First-principles data

Within PBEsol, molybdenum phosphide (MoP) (Fm3̄m, No. 225) is found to have a density of states within about 0.2 eV of the Fermi level of 1.220 states/eV per atom and an energy relative to the WC type structure of 692.1 meV/atom. Within PBEsol, MoB (Cmcm) (on the lattice of CrB) is found to have a density of states within about 0.2 eV of the Fermi level of 0.324 states/eV per atom, a mean Fermi velocity of 7.501 10⁵ m/s, a Drude plasma energy (mean over directions) of 8.436 eV and a resistivity times mean free path, ρλ (mean over directions) of 5.927 10⁻¹⁶ Ω m². SrSnNbTiO₆ (F4̄3m, No. 216) (P = 7.5 GPa) was studied in r2SCAN+rVV10, where its density of states within about 0.2 eV of the Fermi level equals 0.243 states/eV per atom. Within PBEsol, palladium disulfide (PdS₂) (P6₃/mmc, No. 194) (remark: doubtful) is found to have a density of states within about 0.2 eV of the Fermi level of 0.300 states/eV per atom. HfTa₂N₃ (P3̄m1, No. 164) (lattice parameters set to HfZr₂N₃ values) was studied in TPSS, where its density of states within about 0.2 eV of the Fermi level equals 0.406 states/eV per atom. Within LDA, HfVSe₄ (Cmmm, No. 65) is found to have a density of states within about 0.2 eV of the Fermi level of 0.672 states/eV per atom, a spin polarisation near the Fermi level of 81.42 % and a largest spin moment on one atom of 1.145 μB. AgGaSeTe (P4mm) (on the lattice of NaGaSeTe) was studied in SCAN, where its density of states within about 0.2 eV of the Fermi level equals 0.353 states/eV per atom and its mean Fermi velocity equals 7.279 10⁵ m/s. TaNbAsP (Imm2) (+1.6% biaxial strain in the (001) plane) was studied in PBEsol, where its density of states within about 0.2 eV of the Fermi level equals 0.185 states/eV per atom.